Simulation summary

RuNi2Pt2Pd [P4/mmm] | PBEsol | D_calc: 15.02 g/cm³ | average distance from each atom to its closest neighbor: 2.616 angstrom
ZnNiSrSi [#160] | r2SCAN | D_calc: 5.008 g/cm³ | average distance from each atom to its closest neighbor: 2.567 angstrom | lattice constant a: 4.091 angstrom | unit-cell parameter c: 16.45 angstrom | Zn-site bond length averaged over the 6 nearest neighbours: 2.494 angstrom